crystal; space group; system; theory; result
Ga2Al2P3Sb; C2; -; LDA; lowest zone-center optical phonon frequency (negative if imaginary) 91.70 cm-1
Ga2Al4AsSb5; P3m1; -; PET-OMat-S (machine-learned potential); lowest zone-center optical phonon frequency (negative if imaginary) 30.29 cm-1
HfWO4; I41md; -; MACE-MPA-0 (machine-learned potential); lowest zone-center optical phonon frequency (negative if imaginary) 79.22 cm-1
γ′-NbCo3; -; -; HSE06; lowest zone-center optical phonon frequency (negative if imaginary) 201.8 cm-1
indium aluminum phosphide In3Al2P5; Imm2; -; GFN1-xTB (tight binding); lowest zone-center optical phonon frequency (negative if imaginary) 50.08 cm-1
Ag2AlBS4; I-4; +0.75% biaxial strain in the (001) plane; PBEsol; "lowest zone-center optical phonon frequency (negative if imaginary) 34.46 cm-1; mean electronic dielectric constant ε∞ 7.027; long-wavelength refractive index n∞ averaged over polarisation directions 2.651; birefringence (ne − no) -0.116"
Ge9C; R3m; -; SevenNet-l3i5 (machine-learned potential); lowest zone-center optical phonon frequency (negative if imaginary) 40.00 cm-1
intermetallic LaGa2Al4; Cmmm; -; HSE06; lowest zone-center optical phonon frequency (negative if imaginary) 79.81 cm-1
Hf3NbCN3; Pmmm; -; MACE-MPA-0 (machine-learned potential); lowest zone-center optical phonon frequency (negative if imaginary) 104.5 cm-1
CsK2OCl; P4/mbm; on the lattice of RbK2OCl; PBEsol; lowest zone-center optical phonon frequency (negative if imaginary) -27.76 cm-1
intermetallic Ag3Al5; Fmm2; -; EAM (force field); lowest zone-center optical phonon frequency (negative if imaginary) 78.90 cm-1
copper zirconium sulfide Cu2ZrS3; C2/m; -; PBEsol; lowest zone-center optical phonon frequency (negative if imaginary) 24.34 cm-1
YNaOS; R-3m; -; r2SCAN; lowest zone-center optical phonon frequency (negative if imaginary) 107.8 cm-1
titanium molybdenum silicide TiMoSi; Fmmm; -; PET-OMAD-S (machine-learned potential); lowest zone-center optical phonon frequency (negative if imaginary) 160.7 cm-1
intermetallic Co2NiIn3; C2/m; -; r2SCAN; lowest zone-center optical phonon frequency (negative if imaginary) 47.90 cm-1
intermetallic TiPd7; I4/mmm; -; HSE06; lowest zone-center optical phonon frequency (negative if imaginary) 103.4 cm-1
MgBeGe2P4; I-4; +2% biaxial strain in the (110) plane, other dimensions held; PBEsol; lowest zone-center optical phonon frequency (negative if imaginary) 115.2 cm-1
InGa4P3As2; I-4m2; -; PBEsol; lowest zone-center optical phonon frequency (negative if imaginary) 47.62 cm-1
tantalum oxide TaO2; P42/mnm; on the lattice of VO2; PBEsol; lowest zone-center optical phonon frequency (negative if imaginary) -262.2 cm-1
intermetallic Ta10NbV; C2/m; -; PET-OMat-S (machine-learned potential); lowest zone-center optical phonon frequency (negative if imaginary) 73.12 cm-1
CdAl4As4Se; R3m; -; PBEsol; "lowest zone-center optical phonon frequency (negative if imaginary) 35.07 cm-1; mean electronic dielectric constant ε∞ 9.240; mean phonon thermal conductivity κph at a temperature of 300 K 12.32 W/m-K; lattice thermal conductivity perpendicular to the c axis at room temperature 16.33 W/m-K; Tr(κL)/3 at room temperature with zero isotopic mass variance 12.41 W/m-K; long-wavelength refractive index n∞ averaged over polarisation directions 3.040"
Cd3Zn3S2Te4; Cm; -; HSE06; lowest zone-center optical phonon frequency (negative if imaginary) 26.81 cm-1
Sn2SSe; I41/amd; -; PET-MAD-S 1.6 (machine-learned potential); lowest zone-center optical phonon frequency (negative if imaginary) -102.1 cm-1
cubic BaF2; Fm-3m; +1.6% biaxial strain in the (110) plane, other dimensions held; PET-OMat-S (machine-learned potential); lowest zone-center optical phonon frequency (negative if imaginary) 153.6 cm-1
CaAuB; P-6m2; -; LDA; lowest zone-center optical phonon frequency (negative if imaginary) 158.5 cm-1
CsNaIn2Si2; P4mm; -; PBEsol; lowest zone-center optical phonon frequency (negative if imaginary) 44.31 cm-1
intermetallic TaMoCo4; F-43m; -; HSE06; lowest zone-center optical phonon frequency (negative if imaginary) -134.8 cm-1
antiperovskite Mn4N; -; at 6 GPa; HSE06; lowest zone-center optical phonon frequency (negative if imaginary) 203.7 cm-1
NaGeSb; P63mc; +1% biaxial strain in the (0001) plane; PBEsol; lowest zone-center optical phonon frequency (negative if imaginary) 33.22 cm-1
CaY2GeO6; R-3; -; r2SCAN; lowest zone-center optical phonon frequency (negative if imaginary) 155.3 cm-1
titanium molybdenum aluminum carbide Ti2MoAlC2; P3m1; -; MACE-MPA-0 (machine-learned potential); lowest zone-center optical phonon frequency (negative if imaginary) 59.75 cm-1
NiAs-type TiSe; P63/mmc; +2% biaxial strain in the (11-20) plane, other dimensions held; PET-MAD-S 1.6 (machine-learned potential); lowest zone-center optical phonon frequency (negative if imaginary) 161.5 cm-1